Simulation summary

PtPdSi (I-4m2, tetragonal), neutral antisite Pd on the Pt sublattice, 24-atom supercell, elemental reference states | DFT-PBEsol | formation energy 0.16 eV